crystal & space group & system & theory & remark & result \\
\hline
niobium oxide (NbO2) & I41/a, #88 & - & r2SCAN + SOC & The undoped crystal's own electrons and holes change the coefficient by 10 μV/K or more up to 10¹⁹ per cm³ at 600 K and up to 10²⁰ at 900 K, and the second set's often at heavier doping and lower temperature too. Those values, of which some even have their sign reversed, hang on the gap, and on giving electrons and holes the same relaxation time. r2SCAN usually makes a gap too narrow. HSE06 gives these bands a gap of 1.27 eV & undoped conductivity over relaxation time (a, 300 K) 0.00038 ×10¹⁸ per Ω m s; undoped conductivity over relaxation time (a, 600 K) 0.14 ×10¹⁸ per Ω m s; undoped conductivity over relaxation time (a, 900 K) 1.2 ×10¹⁸ per Ω m s; undoped conductivity over relaxation time (c, 300 K) 0.00031 ×10¹⁸ per Ω m s; undoped conductivity over relaxation time (c, 600 K) 0.10 ×10¹⁸ per Ω m s; undoped conductivity over relaxation time (c, 900 K) 0.88 ×10¹⁸ per Ω m s \\
Tb-Ni-Ga compound TbNiGa2 & Cmcm, #63 & - & r2SCAN meta-GGA & - & mean phonon frequency (Tb) 105 cm-1; mean phonon frequency (Ni) 178 cm-1; mean phonon frequency (Ga) 155 cm-1 \\
CsC2AsH6Se2 & C2/c & - & r2SCAN meta-GGA & - & strongest infrared line 324 cm-1; strongest infrared line's intensity 172 km/mol; total infrared intensity 622 km/mol; highest polar longitudinal frequency 3131 cm-1 \\
W-Co compound WCo7 & P-6m2, #187 & - & DFT (PBEsol) & - & electron phonon coupling lambda (carriers by spin, minority) 0.41; transport electron phonon coupling (carriers by spin, minority) 0.44 \\
lanthanum selenide (LaSe2) & P21/c, #14 & - & HSE06 + SOC & - & undoped conductivity over relaxation time (600 K) 0.015 ×10¹⁸ per Ω m s; undoped conductivity over relaxation time (900 K) 0.21 ×10¹⁸ per Ω m s \\
lakargiite (CaZrO3) & - & - & r2SCAN meta-GGA & - & rms displacement along one axis at 298 K (Ca) 0.086 Å; rms displacement along one axis at 298 K (Zr) 0.059 Å; rms displacement along one axis at 298 K (O) 0.085 Å \\
titanium tantalum oxide (TiTaO4) & I41md, #109 & - & r2SCAN+U & without LO-TO splitting & highest zone-center phonon 848 cm-1 \\
TeO2 & P-1, #2 & at 300 K & r2SCAN+rVV10 & - & frequency below which heat is carried (50%) 36 cm-1; frequency below which heat is carried (90%) 151 cm-1 \\